DFT results

Formula & Method & Remark & Valence offset (film less substrate) [eV] & Conduction offset (film less substrate) [eV] \\
\hline
Li$_3$NbO$_4$(100)/InP(100) heterojunction, lattice match 2 & r²SCAN+rVV10 with HSE06 band edges & - & -3.16 & 0.940 \\
C2/c GdNbO4(110) on I4/mmm Ca4Bi2O(001) & r²SCAN+rVV10 with HSE06 band edges & 4f levels left out & -4.67 & -0.405 \\
Pa-3 SrN2O6(100) on Pnma Cs2S(001), fit 2 & r²SCAN+rVV10 with HSE06 band edges & - & -4.35 & -1.79 \\
GaGeTe(0001)/hexagonal MoTe$_2$(0001) heterojunction & r²SCAN+rVV10 with HSE06 band edges & - & 0.442 & 0.0376 \\
I-42d AgAlTe2(110) on F-43m CdSe(110) & r²SCAN+rVV10 with HSE06 band edges & - & 0.696 & 1.27 \\
Fdd2 Au2O3(110) on I41/a BaWO4(001) & r²SCAN+rVV10 with HSE06 band edges & - & 1.20 & -2.52 \\
Se(10$\bar{1}$0)/B(10$\bar{1}$1) heterojunction & r²SCAN+rVV10 with HSE06 band edges & - & -0.0228 & -0.501 \\
I4/mmm SrO2(001) on P42/mnm GeO2(100) & r²SCAN+rVV10 with HSE06 band edges & - & 2.98 & 3.94 \\
RbYS$_2$(10$\bar{1}$4)/PbSe(110) heterojunction & r²SCAN+rVV10 with HSE06 band edges & - & -1.19 & 1.72 \\
AlP(111)A/hexagonal ZnS(0001)B [4H polytype] heterojunction & r²SCAN+rVV10 with HSE06 band edges & - & 0.338 & -0.838 \\
ZnSe(110)/NaTlO$_2$(10$\bar{1}$4) heterojunction & r²SCAN+rVV10 with HSE06 band edges & - & 1.78 & 2.29 \\
BaZrO$_3$(110)/Ba$_2$BiSbO$_6$(11$\bar{2}$0) heterojunction & r²SCAN+rVV10 with HSE06 band edges & - & -1.57 & 0.408 \\
LiRhO$_2$(10$\bar{1}$4)/NaCl(110) heterojunction & r²SCAN+rVV10 with HSE06 band edges & - & 2.52 & -0.786 \\
Bi$_2$SiO$_5$(110)/hexagonal MoS$_2$(0001) heterojunction & r²SCAN+rVV10 with HSE06 band edges & - & -0.600 & 1.69 \\
SrTe(100)/SnO$_2$(110) heterojunction, lattice match 2 & r²SCAN+rVV10 with HSE06 band edges & - & 3.05 & 2.39 \\
AgCl(100)/SrTiO$_3$(100) heterojunction & r²SCAN+rVV10 with HSE06 band edges & - & 1.20 & 0.227 \\
Ca$_2$Sn(001)/Ta$_3$N$_5$(001) heterojunction & r²SCAN+rVV10 with HSE06 band edges & - & 2.27 & 0.412 \\
Bi$_4$Si$_3$O$_{12}$(100)/PtS(101) heterojunction & r²SCAN+rVV10 with HSE06 band edges & - & -2.17 & 1.10 \\
C2/m Gd3BiO3(100) on F-43m GaAs(110) & r²SCAN+rVV10 with HSE06 band edges & 4f levels left out & 1.37 & 0.682 \\
La$_2$SiO$_5$(010)/BAs(110) heterojunction & r²SCAN+rVV10 with HSE06 band edges & - & -2.84 & 1.65 \\
trigonal La$_2$O$_3$(01$\bar{1}$1)/CdP$_2$(100) heterojunction & r²SCAN+rVV10 with HSE06 band edges & - & -2.15 & 1.00 \\
Pnma SrCaGe(001) on P-3m1 ZrS2(0001) & r²SCAN+rVV10 with HSE06 band edges & - & 1.21 & 0.392 \\
PtS(112)/InF$_3$(10$\bar{1}$4) heterojunction & r²SCAN+rVV10 with HSE06 band edges & - & 4.50 & -0.371 \\
P4/nmm NaMgAs(001) on R3m CsGeI3(11-20) & r²SCAN+rVV10 with HSE06 band edges & - & 0.949 & 1.64 \\